First-principles data

Crystal	Space group	System	Theory	Remark	Result
wurtzite GaN	P63mc	Be on Ga's site next to Ca on Ga's site, net spin 1 μB at charge -1 and 0 μB at charge -2	HSE	the pair isn't bound at some charges	total mass-weighted distortion ΔQ (-1/-2) 1.70 amu^½ Å; ΔR_max between charge states -1 and -2 0.13 Å
alpha-quartz SiO2	P3221	S on O's site next to Sn on Si's site, net spin 0 μB at charge +2 and 1 μB at charge +1, in a metastable form at charge +2	HSE	it has rearranged away from the named sites; one charge is never the lowest (negative U)	total mass-weighted distortion ΔQ (+2/+1) 14.98 amu^½ Å; ΔR_max between charge states +2 and +1 1.06 Å
AlN	-	O_{N} defect, net spin 1 μB at charge 0 and 0 μB at charge -1	HISS	one charge is never the lowest (negative U)	total mass-weighted distortion ΔQ (0/-1) 3.88 amu^½ Å; ΔR_max between charge states 0 and -1 0.76 Å
4H-SiC	P6₃mc	(Mg_{Si}–Si_{C}) defect complex, on the quasi-cubic site of C and the quasi-cubic site of Si, net spin 0 μB at charge 0 and 1 μB at charge -1	HISS	-	total mass-weighted distortion ΔQ (0/-1) 1.20 amu^½ Å; ΔR_max between charge states 0 and -1 0.16 Å